Simulation summary

Crystal  Space group  Functional  Remark  Net magnetic moment [μB per atom]
Sn2(BF4)Cl3  P31m  vdW-DF2  -  0.00
WO3  P63/m  DFT (r2SCAN)  -  0.00
ZrOsBe  Pnma  DFT (PBEsol)  -  0.00
BeCN2  Pc  DFT (r2SCAN)  -  0.00
Sr2RhHg  Fm-3m  DFT (PBEsol)  -  0.00
CaCuH2  P4/mmm  DFT (r2SCAN)  -  0.00
Al₂MgSi₂  P-3m1, #164  DFT (r2SCAN)  -  0.00
Be₂SrBr₆  C2/m, #12  rev-vdW-DF2  -  0.00
SnHgNi₃S₂  R-3m, #166  DFT (r2SCAN)  -  0.00
Sn₅Ti₃Sr  P6/mmm, #191  DFT (r2SCAN)  -  0.00
ZnTl₂Se₂S₂  C2, #5  optB86b-vdW  -  0.00
Ga₂₅Na₉N₂₅  P3m1, #156  DFT (r2SCAN)  the magnetic order is undecided  0.01